According to scalar-relativistic r²SCAN, a pair of neutral O and Hg atoms in vacuum (for the lowest state found, signed by the polarity of the mercury end) has a dipole moment with the atoms 1.8 Å apart of 4.43 D and a dipole moment with the atoms 2 Å apart of 1.69 D.

According to PBEsol (partly with r²SCAN force constants) + T-matrix and Boltzmann transport, the point defect Ge_Ga in cubic gallium antimonide (defects of charge +1 at 1 × 10²⁰ cm⁻³, no scattering by free electrons or holes) (remark: the same calculation in r2SCAN missed its lab check on dopants that give free carriers; the defect's scattering is probably a little low; the change in the bonds probably reaches beyond the atoms calculated; the host's gap nearly or wholly closes in this functional) has an average inverse relaxation time for phonon-defect scattering at 0.5 THz (force-constant change ΔK only) of 0.0031 ns⁻¹, an average inverse relaxation time for phonon-defect scattering at 1 THz (force-constant change ΔK only) of 0.088 ns⁻¹, an average inverse relaxation time for phonon-defect scattering at 1.5 THz (force-constant change ΔK only) of 7.1 ns⁻¹, an average inverse relaxation time for phonon-defect scattering at 2 THz (force-constant change ΔK only) of 4.9 ns⁻¹ and an average inverse relaxation time for phonon-defect scattering at 3 THz (force-constant change ΔK only) of 0.68 ns⁻¹.

At the ωB97M(2)//PBE0-D3(BJ) level, the gas-phase reaction AlH2(nPr) → AlH2 + nPr (remark: not checked against measurements) shows a bond dissociation enthalpy at 298 K of 329.2 kJ mol⁻¹.

According to optB88-vdW//r²SCAN+rVV10, tetrakis(dimethylamido)hafnium adsorbed on a full inhibitor layer of methanethiol (bound by MeSH + OH* → CH3S* + H2O; 3.3 per nm²) on amorphous HfO2 with 6.7×10¹⁴ OH/cm² (surface cell area 1.19 nm²) (remark: not checked against measurements; one patch of a glass that a learned potential made) has a ΔE_ads for the molecularly adsorbed state (negative = stable) of -1.29 eV.

According to harmonic transition-state theory on rev-vdW-DF2, C2H4* → CH2CH* + H* on the Si-terminated C54-TiSi2(111) surface (remark: this method missed its lab check on barriers) has a log10 of the rate constant of the forward reaction in s⁻¹ at 200 °C of 6.9, a log10 of the rate constant of the forward reaction in s⁻¹ at 300 °C of 7.9, a log10 of the rate constant of the forward reaction in s⁻¹ at 400 °C of 8.7, a log10 of the reverse rate constant in s⁻¹ at 300 °C, per site at unit coverages of 7.1 and a log10 of the probability of reaction per surface impingement from the gas at 300 °C of -2.0.

At the r²SCAN-D4//PBE0-D3(BJ) level, the gas-phase reaction RuCp2 + HF → RuCpF + CpH (remark: not checked against measurements) shows a 298 K reaction enthalpy of 238.7 kJ mol⁻¹.

At the PBEsol ΔSCF on r²SCAN+rVV10 geometries level, a C atom (bonded to H and 2 C, and to Si of the surface; C-C 1.55 to 1.57 Å, C-surface Si 1.84 Å) of intact adsorbed aniline on β-Si3N4 (0001) surface without adsorbates (coverage 0.67 × 10¹⁴ cm⁻²) (remark: its lab check passed, but had no case like this; the surface is metastable, as it has a lower form) shows a binding energy E_b of the carbon 1s level with respect to the vacuum level of the surface without adsorbates (calibrated to one measured line) of 290.18 eV.

According to r²SCAN+rVV10//rev-vdW-DF2, CH3CHCH2 adsorbed on Ru/Si-terminated CsCl-type RuSi(110) (remark: the same calculation in rev-vdW-DF2 missed its lab check) has a binding energy to the surface (negative if bound) of -1.03 eV and a reaction energy of formation from gaseous CH4 and gaseous H2 of 2.14 eV.

According to scalar-relativistic r²SCAN, a pair of neutral Sr and Hg atoms in vacuum (lowest electronic state found, unrestricted calculation) has a 2M_S at R = 1.4 Å of 2, a 2M_S at R = 1.5 Å of 2, a 2M_S at R = 1.6 Å of 2, a 2M_S at R = 1.8 Å of 2, a 2M_S at R = 2 Å of 2 and a 2M_S at R = 2.2 Å of 2.

According to PBE0-D3(BJ)/SMD//B3LYP-D4, the aqueous cleavage of the Si-O bond of Si(OSiH3)(OH)2-OSiH3 (a cluster model of SiO2) by acid hydrolysis with H3O⁺ (3 further explicit waters, etchant at 1 mol/L, associative path) (remark: this method missed its lab check; the change with temperature is unreliable; probably too high, as the hydronium must stay beside the bond) has a log10 of the reaction rate per bond in 1/s from the Eyring equation at 80 °C with 1 M etchant of -1.8 and a log10 of the reaction rate per bond in 1/s from the Eyring equation at 160 °C with 1 M etchant of -1.1.

According to rev-vdW-DF2, the reaction SiCl2N(CH3)2* → N(CH3)2* + SiCl2* on Si-terminated TaSi2(10-12) (remark: not checked against measurements) has a reaction energy relative to isolated adsorbed species, without coadsorbate interactions of 0.30 eV.

At the PBE0-D3(BJ) on r²SCAN+rVV10 geometries level, the reaction Hf-N + NH3 → Hf-NH2 + H-N of one molecule with one Hf-N bond in Hf2Si2O5N2 glass (scission of a representative 2.33 Å bond, with 6 O and 1 N around the attacked hafnium and 1 Si and 3 Hf around the leaving nitrogen, whose other bonds lie 90°, 101° and 114° from it) (remark: the same calculation in r2SCAN+rVV10 missed its lab check on reaction energies; a learned potential made the glass; other bonds change too; the search is unsure in glasses with a metal; includes a lasting rearrangement of the glass) shows a reaction energy relative to the gas-phase molecule and the pristine glass (negative = exothermic) of 0.08 eV.

According to PBE0-D3(BJ)//ωB97X-D3(BJ), the vapor-phase reaction of (acetylacetonato)(1,5-cyclooctadiene)iridium with Si2H6 yielding Ir(SiH3)2(acac)(cod) (acac: acetylacetonate, cod: 1,5-cyclooctadiene) (remark: the same calculation in ωB97M-V missed its lab check on transition metals' reaction enthalpies) has a ΔH_r(T = 298 K) of -71.5 kJ mol⁻¹.

According to r²SCAN, the point defect Pb_Zr in monoclinic zirconium oxide (space group P2_1/c) (remark: this charge state isn't settled) has a Bader charge of the Pb atom in charge state +2 of 2.22 e.

According to RPBE, a regular Hf-O bond near the interface of amorphous HfO2 on amorphous In2O3 (2.0 Å into the amorphous HfO2 from interface 1, total charge 0, reaction: among the atoms of Hf-O + HF, a step that breaks O-H and forms O-H) (remark: one path at one site in one model; not checked against measurements) has an energy of the final state relative to the initial state of 0.37 eV.

At the LC-ωPBE-D3(BJ)/SMD//B3LYP-D4 with no outer waters level, the aqueous half-reaction [MoOF3(OH)2]²⁻ + H⁺ + e⁻ ⇌ [MoF3(OH)3]²⁻ (remark: the same calculation in ωB97M-V/SMD missed its lab check; the method's mean absolute error on like measurements is 0.44 V; a species may have a lower form) shows a standard-state reduction potential referenced to SHE of -0.23 V.

At the r²SCAN level, HfO2 (Pca2₁) doped with Si at 6.25% of the cation sublattice (biaxially strained (0%) (001) film, single Hf30Si2O64 SQS, coherent polarization reversal, O-crossing path through Pbcm (cation planes traversed)) (remark: not checked against measurements) shows a polarization switching barrier of 209.4 meV per formula unit, an energy difference between the reversed and initial states at fixed dopant positions of 0.2 meV per formula unit and a spontaneous polarization P_s (half the switched charge along c) of 83.5 μC cm⁻².

According to ωB97M(2)//PBE0-D3(BJ), the gas-phase reaction Ti(MeCp)Et3 → Ti(MeCp)HEt2 + C2H4 (remark: not checked against measurements) has a 298 K reaction enthalpy of 115.9 kJ mol⁻¹.

At the ωB97M(2)//PBE0-D3(BJ) level, the gas-phase reaction SiMe(OMe)3 + HF → SiMeF(OMe)2 + MeOH (remark: not checked against measurements) shows a 298 K reaction enthalpy of -41.9 kJ mol⁻¹.

According to transition-state theory with Eckart tunneling on PW6B95-D3(BJ)//ωB97X-D3(BJ) (ωB97X-V for some structures), the formation of Mo(CH3O)(OH)F4 from MoOF4 and CH3OH via gas-phase addition (remark: not checked against measurements; may be far slower at low pressure) has a log₁₀ of the second-order rate constant (cm³ molecule⁻¹ s⁻¹) in the infinite-pressure limit at 100 °C of -25.1, a log₁₀ of the second-order rate constant (cm³ molecule⁻¹ s⁻¹) in the infinite-pressure limit at 200 °C of -22.9, a log₁₀ of the second-order rate constant (cm³ molecule⁻¹ s⁻¹) in the infinite-pressure limit at 300 °C of -21.4 and a log₁₀ of the second-order rate constant (cm³ molecule⁻¹ s⁻¹) in the infinite-pressure limit at 400 °C of -20.3.

According to DD-r²SCAN, a Ge_C-v_C pair in carbon (space group Fd-3m) (net spin moment: 1 μB for charge +1, 2 μB for charge 0) has a (+/0) donor level above the valence band of 0.44 eV and a (+/0) donor level below the conduction band of 5.15 eV.

According to r²SCAN, an additional Ru atom in organosilicate glass (SiCOH) with a 25% fraction of CH2 bridging groups (lowest-energy site per supercell, averaged over supercells) (remark: not checked against measurements; the glass is a bond-switching model; an electronic state is unsure; inside a band) has a (3+/2+) triple donor level above the valence band of -1.31 eV.

At the detailed balance with unit sticking on optB88-vdW//rev-vdW-DF2 level, HBr on the mixed aluminum/scandium-terminated Al3Sc (111) surface (remark: the same calculation in rev-vdW-DF2 missed its lab check on binding energies; some starts fell apart, so it may be short-lived) shows a log10 of the thermal desorption rate constant k_des in s⁻¹ at 200 °C of 10.0, a log10 of the thermal desorption rate constant k_des in s⁻¹ at 300 °C of 10.7 and a log10 of the thermal desorption rate constant k_des in s⁻¹ at 400 °C of 11.1.

At the r²SCAN ΔSCF on r²SCAN+rVV10 geometries level, an N atom (bonded to 2 C and Si) of intact adsorbed SiH3(NiPr2) on bare TiN(100) (coverage 0.86 per nm²) (remark: not checked against measurements; the hole is probably overscreened in this small cell) shows a N 1s XPS chemical shift vs. N bonded to 2 C and Si in the free SiH3(NiPr2) molecule, corrected by adding the work function of the surface without the adsorbate of -1.62 eV and a final-state (screening) part of the N 1s shift (relative to N bonded to 2 C and Si in gaseous SiH3(NiPr2), after adding the adsorbate-free surface's work function) of -2.10 eV.